Calculated properties

crystal & symmetry & case & method & remark & result \\
\hline
BeP2 & C2/c & p-type carriers & HSE06 + spin-orbit coupling & - & absolute Seebeck coefficient S(T = 900 K) at doping level N = 1e+18 cm⁻³ 660 μV/K; absolute Seebeck coefficient S(T = 900 K) at doping level N = 1e+19 cm⁻³ 462 μV/K; absolute Seebeck coefficient S(T = 900 K) at doping level N = 1e+20 cm⁻³ 271 μV/K; absolute Seebeck coefficient S(T = 900 K) at doping level N = 1e+21 cm⁻³ 114 μV/K \\
CaBi2Te4 & R-3m & electrons & r²SCAN + spin-orbit coupling & The undoped crystal's own electrons and holes change the coefficient by 10 μV/K or more up to 10¹⁸ per cm³ at 300 K, up to 10¹⁹ at 600 K and up to 10¹⁹ at 900 K, and the second set's often at heavier doping and lower temperature too. Those values hang on the gap, and on giving electrons and holes the same relaxation time. r2SCAN usually makes a gap too narrow. HSE06 gives these bands a gap of 0.16 eV & absolute Seebeck coefficient S(T = 900 K) at doping level N = 1e+18 cm⁻³ -56 μV/K; absolute Seebeck coefficient S(T = 900 K) at doping level N = 1e+19 cm⁻³ -90 μV/K; absolute Seebeck coefficient S(T = 900 K) at doping level N = 1e+20 cm⁻³ -129 μV/K \\
Ag2SnSiTe4 & Fmm2 & p-type carriers & r²SCAN + spin-orbit coupling & The undoped crystal's own electrons and holes change the coefficient by 10 μV/K or more up to 10¹⁸ per cm³ at 600 K and up to 10¹⁹ at 900 K, and the second set's often at heavier doping and lower temperature too. Those values, of which some even have their sign reversed, hang on the gap, and on giving electrons and holes the same relaxation time. r2SCAN usually makes a gap too narrow. HSE06 gives these bands a gap of 0.70 eV & absolute Seebeck coefficient S(T = 900 K) at doping level N = 1e+18 cm⁻³ -19 μV/K; absolute Seebeck coefficient S(T = 900 K) at doping level N = 1e+19 cm⁻³ 286 μV/K; absolute Seebeck coefficient S(T = 900 K) at doping level N = 1e+20 cm⁻³ 287 μV/K; absolute Seebeck coefficient S(T = 900 K) at doping level N = 1e+21 cm⁻³ 121 μV/K \\
6H-perovskite Ba3CaSb2O9 & - & p-type carriers & r²SCAN + spin-orbit coupling & The holes are so heavy that they may hop rather than move in bands, which the calculation assumes & absolute Seebeck coefficient S(T = 900 K) at doping level N = 1e+18 cm⁻³ 865 μV/K; absolute Seebeck coefficient S(T = 900 K) at doping level N = 1e+19 cm⁻³ 667 μV/K; absolute Seebeck coefficient S(T = 900 K) at doping level N = 1e+20 cm⁻³ 469 μV/K; absolute Seebeck coefficient S(T = 900 K) at doping level N = 1e+21 cm⁻³ 273 μV/K \\
Hg2CdSe2S & Cmc21 & p-type carriers & r²SCAN + spin-orbit coupling & The undoped crystal's own electrons and holes change the coefficient by 10 μV/K or more up to 10¹⁹ per cm³ at 300 K, up to 10¹⁹ at 600 K and up to 10²⁰ at 900 K, and the second set's often at heavier doping and lower temperature too. Those values, of which some even have their sign reversed, hang on the gap, and on giving electrons and holes the same relaxation time. r2SCAN usually makes a gap too narrow. HSE06 gives these bands a gap of 0.54 eV & absolute Seebeck coefficient S(T = 900 K) at doping level N = 1e+18 cm⁻³ -90 μV/K; absolute Seebeck coefficient S(T = 900 K) at doping level N = 1e+19 cm⁻³ -26 μV/K; absolute Seebeck coefficient S(T = 900 K) at doping level N = 1e+20 cm⁻³ 249 μV/K; absolute Seebeck coefficient S(T = 900 K) at doping level N = 1e+21 cm⁻³ 132 μV/K \\
AgZnPS4 & Pna21 & p-type carriers & r²SCAN + spin-orbit coupling & - & absolute Seebeck coefficient S(T = 900 K) at doping level N = 1e+18 cm⁻³ 750 μV/K; absolute Seebeck coefficient S(T = 900 K) at doping level N = 1e+19 cm⁻³ 552 μV/K; absolute Seebeck coefficient S(T = 900 K) at doping level N = 1e+20 cm⁻³ 356 μV/K; absolute Seebeck coefficient S(T = 900 K) at doping level N = 1e+21 cm⁻³ 172 μV/K \\
Ag4P2S7 & C2/c & p-type carriers & HSE06 + spin-orbit coupling & - & absolute Seebeck coefficient S(T = 900 K) at doping level N = 1e+18 cm⁻³ 709 μV/K; absolute Seebeck coefficient S(T = 900 K) at doping level N = 1e+19 cm⁻³ 510 μV/K; absolute Seebeck coefficient S(T = 900 K) at doping level N = 1e+20 cm⁻³ 313 μV/K; absolute Seebeck coefficient S(T = 900 K) at doping level N = 1e+21 cm⁻³ 120 μV/K \\
TlTbSe2 & R-3m & CB electrons & HSE & - & absolute Seebeck coefficient S(T = 900 K) at doping level N = 1e+18 cm⁻³ -761 μV/K; absolute Seebeck coefficient S(T = 900 K) at doping level N = 1e+19 cm⁻³ -563 μV/K; absolute Seebeck coefficient S(T = 900 K) at doping level N = 1e+20 cm⁻³ -365 μV/K; absolute Seebeck coefficient S(T = 900 K) at doping level N = 1e+21 cm⁻³ -177 μV/K \\
Li2MgPb & Fm-3m & p-type carriers & HSE06 + spin-orbit coupling & - & absolute Seebeck coefficient S(T = 900 K) at doping level N = 1e+18 cm⁻³ 4 μV/K; absolute Seebeck coefficient S(T = 900 K) at doping level N = 1e+19 cm⁻³ 4 μV/K; absolute Seebeck coefficient S(T = 900 K) at doping level N = 1e+20 cm⁻³ 4 μV/K; absolute Seebeck coefficient S(T = 900 K) at doping level N = 1e+21 cm⁻³ 4 μV/K \\
fresnoite-type Ba2TiGe2O8 & P4bm & p-type carriers & r²SCAN + spin-orbit coupling & - & absolute Seebeck coefficient S(T = 900 K) at doping level N = 1e+18 cm⁻³ 817 μV/K; absolute Seebeck coefficient S(T = 900 K) at doping level N = 1e+19 cm⁻³ 619 μV/K; absolute Seebeck coefficient S(T = 900 K) at doping level N = 1e+20 cm⁻³ 420 μV/K; absolute Seebeck coefficient S(T = 900 K) at doping level N = 1e+21 cm⁻³ 217 μV/K \\
Sr5Ge3 & I4/mcm & CB electrons & HSE06 + spin-orbit coupling & - & absolute Seebeck coefficient S(T = 900 K) at doping level N = 1e+18 cm⁻³ -17 μV/K; absolute Seebeck coefficient S(T = 900 K) at doping level N = 1e+19 cm⁻³ -19 μV/K; absolute Seebeck coefficient S(T = 900 K) at doping level N = 1e+20 cm⁻³ -34 μV/K; absolute Seebeck coefficient S(T = 900 K) at doping level N = 1e+21 cm⁻³ -64 μV/K \\
Ca3ZnO4 & P4/mmm & p-type carriers & HSE06 + spin-orbit coupling & - & absolute Seebeck coefficient S(T = 900 K) at doping level N = 1e+18 cm⁻³ 832 μV/K; absolute Seebeck coefficient S(T = 900 K) at doping level N = 1e+19 cm⁻³ 634 μV/K; absolute Seebeck coefficient S(T = 900 K) at doping level N = 1e+20 cm⁻³ 436 μV/K; absolute Seebeck coefficient S(T = 900 K) at doping level N = 1e+21 cm⁻³ 239 μV/K \\
ordered Ga0.5Al0.5Te & P-6m2 & CB electrons & HSE06 + spin-orbit coupling & - & absolute Seebeck coefficient S(T = 900 K) at doping level N = 1e+18 cm⁻³ -620 μV/K; absolute Seebeck coefficient S(T = 900 K) at doping level N = 1e+19 cm⁻³ -430 μV/K; absolute Seebeck coefficient S(T = 900 K) at doping level N = 1e+20 cm⁻³ -238 μV/K; absolute Seebeck coefficient S(T = 900 K) at doping level N = 1e+21 cm⁻³ -100 μV/K \\
AuAlS2 & P63/mmc & CB electrons & HSE06 + spin-orbit coupling & - & absolute Seebeck coefficient S(T = 900 K) at doping level N = 1e+18 cm⁻³ -579 μV/K; absolute Seebeck coefficient S(T = 900 K) at doping level N = 1e+19 cm⁻³ -381 μV/K; absolute Seebeck coefficient S(T = 900 K) at doping level N = 1e+20 cm⁻³ -194 μV/K; absolute Seebeck coefficient S(T = 900 K) at doping level N = 1e+21 cm⁻³ -60 μV/K \\
Ag2B2SeS3 & C2 & electrons & r²SCAN + spin-orbit coupling & - & absolute Seebeck coefficient S(T = 900 K) at doping level N = 1e+18 cm⁻³ -542 μV/K; absolute Seebeck coefficient S(T = 900 K) at doping level N = 1e+19 cm⁻³ -347 μV/K; absolute Seebeck coefficient S(T = 900 K) at doping level N = 1e+20 cm⁻³ -182 μV/K; absolute Seebeck coefficient S(T = 900 K) at doping level N = 1e+21 cm⁻³ -101 μV/K \\
KPb2Br5 & I4/mcm & CB electrons & HSE06 + spin-orbit coupling & - & absolute Seebeck coefficient S(T = 900 K) at doping level N = 1e+18 cm⁻³ -662 μV/K; absolute Seebeck coefficient S(T = 900 K) at doping level N = 1e+19 cm⁻³ -464 μV/K; absolute Seebeck coefficient S(T = 900 K) at doping level N = 1e+20 cm⁻³ -270 μV/K; absolute Seebeck coefficient S(T = 900 K) at doping level N = 1e+21 cm⁻³ -107 μV/K \\
BaYGe4N7 & P63mc & CB electrons & HSE06 + spin-orbit coupling & - & absolute Seebeck coefficient S(T = 900 K) at doping level N = 1e+18 cm⁻³ -472 μV/K; absolute Seebeck coefficient S(T = 900 K) at doping level N = 1e+19 cm⁻³ -278 μV/K; absolute Seebeck coefficient S(T = 900 K) at doping level N = 1e+20 cm⁻³ -113 μV/K \\
Cs2Cd(SeO3)2 & R-3m & p-type carriers & r²SCAN + spin-orbit coupling & The holes are so heavy that they may hop rather than move in bands, which the calculation assumes & absolute Seebeck coefficient S(T = 900 K) at doping level N = 1e+18 cm⁻³ 890 μV/K; absolute Seebeck coefficient S(T = 900 K) at doping level N = 1e+19 cm⁻³ 692 μV/K; absolute Seebeck coefficient S(T = 900 K) at doping level N = 1e+20 cm⁻³ 493 μV/K; absolute Seebeck coefficient S(T = 900 K) at doping level N = 1e+21 cm⁻³ 293 μV/K \\
ordered Sb2Te1.5Se1.5 & Cm & CB electrons & HSE06 + spin-orbit coupling & - & absolute Seebeck coefficient S(T = 900 K) at doping level N = 1e+18 cm⁻³ 9 μV/K; absolute Seebeck coefficient S(T = 900 K) at doping level N = 1e+19 cm⁻³ -108 μV/K; absolute Seebeck coefficient S(T = 900 K) at doping level N = 1e+20 cm⁻³ -140 μV/K \\
Rb2SrCr2O8 & R-3m & p-type carriers & HSE06 + spin-orbit coupling & - & absolute Seebeck coefficient S(T = 900 K) at doping level N = 1e+18 cm⁻³ 829 μV/K; absolute Seebeck coefficient S(T = 900 K) at doping level N = 1e+19 cm⁻³ 631 μV/K; absolute Seebeck coefficient S(T = 900 K) at doping level N = 1e+20 cm⁻³ 433 μV/K; absolute Seebeck coefficient S(T = 900 K) at doping level N = 1e+21 cm⁻³ 239 μV/K \\
BaCaSn & Pnma & CB electrons & r²SCAN + spin-orbit coupling & The undoped crystal's own electrons and holes change the coefficient by 10 μV/K or more up to 10¹⁸ per cm³ at 600 K and up to 10¹⁹ at 900 K, and the second set's often at heavier doping and lower temperature too. Those values hang on the gap, and on giving electrons and holes the same relaxation time. r2SCAN usually makes a gap too narrow. HSE06 gives these bands a gap of 0.57 eV & absolute Seebeck coefficient S(T = 900 K) at doping level N = 1e+18 cm⁻³ -193 μV/K; absolute Seebeck coefficient S(T = 900 K) at doping level N = 1e+19 cm⁻³ -263 μV/K; absolute Seebeck coefficient S(T = 900 K) at doping level N = 1e+20 cm⁻³ -188 μV/K; absolute Seebeck coefficient S(T = 900 K) at doping level N = 1e+21 cm⁻³ -94 μV/K \\
Sc2SiO4(CO3) & P-1 & CB electrons & r²SCAN + spin-orbit coupling & - & absolute Seebeck coefficient S(T = 900 K) at doping level N = 1e+18 cm⁻³ -796 μV/K; absolute Seebeck coefficient S(T = 900 K) at doping level N = 1e+19 cm⁻³ -597 μV/K; absolute Seebeck coefficient S(T = 900 K) at doping level N = 1e+20 cm⁻³ -399 μV/K; absolute Seebeck coefficient S(T = 900 K) at doping level N = 1e+21 cm⁻³ -199 μV/K \\
In2O3 & Pnma & electrons & HSE06 + spin-orbit coupling & - & absolute Seebeck coefficient S(T = 900 K) at doping level N = 1e+18 cm⁻³ -410 μV/K; absolute Seebeck coefficient S(T = 900 K) at doping level N = 1e+19 cm⁻³ -220 μV/K; absolute Seebeck coefficient S(T = 900 K) at doping level N = 1e+20 cm⁻³ -76 μV/K \\
Ca3MgSe4 & P4/mmm & p-type carriers & HSE06 + spin-orbit coupling & - & absolute Seebeck coefficient S(T = 900 K) at doping level N = 1e+18 cm⁻³ 632 μV/K; absolute Seebeck coefficient S(T = 900 K) at doping level N = 1e+19 cm⁻³ 434 μV/K; absolute Seebeck coefficient S(T = 900 K) at doping level N = 1e+20 cm⁻³ 242 μV/K; absolute Seebeck coefficient S(T = 900 K) at doping level N = 1e+21 cm⁻³ 89 μV/K \\